DFT results

HfCl4 on the fully Si–CH3 terminated Si(111) surface, coverage 0.87 × 10¹⁴ cm⁻², molecular state | RPA@PBEsol//r²SCAN+rVV10 (remark: not checked against measurements) | adsorption energy, defined as E(adsorbate/surface) − E(surface) − E(free adsorbate): -0.28 eV
HCOOH adsorbed on amorphous Al2O3 with 7.2 F per nm², coverage 0.90 per nm², intact | ωB97M-V//r²SCAN+rVV10 (remark: not checked against measurements; one small patch, and a learned potential made the glass; the surface is metastable, as it has a lower form) | adsorption energy, defined as E(adsorbate/surface) − E(surface) − E(free adsorbate): -1.70 eV
O2 adsorbed on Si/Ti-terminated Ti5Si3(0001) | RPBE//rev-vdW-DF2 (remark: the same calculation in rev-vdW-DF2 missed its lab check; its magnetic state may differ from rev-vdW-DF2's; the program warned about an electronic state; some starts fell apart, so it may be short-lived) | energy of adsorption (negative = exothermic): -1.82 eV | E_form using H2O gas and H2 gas as references: 2.90 eV
CoCp(CO)2 adsorbed on hydroxylated anatase TiO2(001), with 4.7 terminal OH per nm², coverage 0.78 × 10¹⁴ cm⁻², molecular state | RPBE-D3//r²SCAN+rVV10 (remark: not checked against measurements; the real surface's reconstruction is left out) | adsorption energy, defined as E(adsorbate/surface) − E(surface) − E(free adsorbate): -0.77 eV
N2O on hydroxylated α-quartz SiO2(0001) with 9.7 geminal (Q2) silanols per nm², coverage 0.70 × 10¹⁴ cm⁻², molecular state | r²SCAN+rVV10 (remark: this method missed its lab check) | adsorption energy, defined as E(adsorbate/surface) − E(surface) − E(free adsorbate): -0.25 eV
RhCl(CO)2 adsorbed on Rh(111) precovered with 23.8 B per nm², 1.01 nm² cell | RPBE//rev-vdW-DF2 (remark: the same calculation in rev-vdW-DF2 missed its lab check on clean surfaces; the surface itself rearranges; an adsorbed state may be short-lived; it may split as it lands; the layer has a lower arrangement that the search missed) | energy of adsorption (negative = exothermic): -2.65 eV | change in E_ads with respect to the pristine surface (positive = less strongly bound): -0.73 eV
CH3CH2CH2CH3 on Pt(111) | RPBE//rev-vdW-DF2 (remark: the same calculation in rev-vdW-DF2 missed its lab check) | energy of adsorption (negative = exothermic): 0.36 eV | E_form using CH4 gas and H2 gas as references: 2.74 eV
trisilylamine adsorbed on θ-TaN(0001), with a full layer of NH in the places of the next N, coverage 1.12 × 10¹⁴ cm⁻², molecular state | vdW-DF2 (remark: not checked against measurements; an idealized termination) | adsorption energy, defined as E(adsorbate/surface) − E(surface) − E(free adsorbate): -0.50 eV
EtI adsorbed on bare TiN(100), coverage 0.86 × 10¹⁴ cm⁻², molecular state | r²SCAN+rVV10 (remark: this method missed its lab check) | adsorption energy, defined as E(adsorbate/surface) − E(surface) − E(free adsorbate): -0.71 eV
SiH2(NHtBu)2 adsorbed on a free monolayer of h-BN, coverage 0.74 × 10¹⁴ cm⁻², molecular state | ωB97M-V//r²SCAN+rVV10 (remark: not checked against measurements) | adsorption energy, defined as E(adsorbate/surface) − E(surface) − E(free adsorbate): -0.75 eV
AlF3 adsorbed on Mo(321) | r²SCAN+rVV10//rev-vdW-DF2 (remark: the same calculation in rev-vdW-DF2 missed its lab check) | energy of adsorption (negative = exothermic): -3.08 eV | reaction energy of formation from solid aluminum, gaseous HF and gaseous H2: -6.87 eV
SiMe3(OEt) adsorbed on bare β-Mo2N(001), coverage 0.69 × 10¹⁴ cm⁻², molecular state | r²SCAN+rVV10 (remark: this method missed its lab check; the surface is metastable, as it has a lower form) | adsorption energy, defined as E(adsorbate/surface) − E(surface) − E(free adsorbate): -1.35 eV
AlH3(NMe3) adsorbed on bare Ir(111), coverage 0.98 per nm², intact | r²SCAN+rVV10 (remark: this method missed its lab check; at best metastable, as a reacted form is lower in r2SCAN+rVV10) | adsorption energy, defined as E(adsorbate/surface) − E(surface) − E(free adsorbate): -0.47 eV
NH3 on the bare GaP(110) surface, coverage 0.80 × 10¹⁴ cm⁻², molecular state | RPBE-D3//r²SCAN+rVV10 (remark: the same calculation in r2SCAN+rVV10 missed its lab check) | adsorption energy, defined as E(adsorbate/surface) − E(surface) − E(free adsorbate): -1.20 eV
SiH3OCH(CH3)2 on the Si-terminated C49-TiSi2(021) surface (a < c < b) | rev-vdW-DF2 (remark: this method missed its lab check) | energy of adsorption (negative = exothermic): -0.59 eV | E_f (vs. CH4(g), H2O(g), SiH4(g), H2(g)): 0.85 eV
Hf(NEtMe)4 adsorbed on hydroxylated monoclinic ZrO2(-111), with 4.5 bridging OH per nm², coverage 0.75 × 10¹⁴ cm⁻², molecular state | RPBE-D3//r²SCAN+rVV10 (remark: not checked against measurements; at best metastable, as a reacted form is lower in r2SCAN+rVV10; a bond of the surface opens) | adsorption energy, defined as E(adsorbate/surface) − E(surface) − E(free adsorbate): -1.72 eV